First-principles data

At the r2SCAN+D3(BJ)-ATM level, Sb on the Se site (SbSe) in Cu3AsSe4 (space group P-43m) (1 out of 16) shows a density of states within about 0.4 eV of the Fermi level of 0.451 states/eV per atom.